Calculated properties

Task: estimate the PBEsol result for fcc Ag (+1.5% biaxial strain in the (001) plane).
Answer: ρλ perpendicular to the c-axis 8.338 10⁻¹⁶ Ω m² and ρλ along the c-axis 8.445 10⁻¹⁶ Ω m²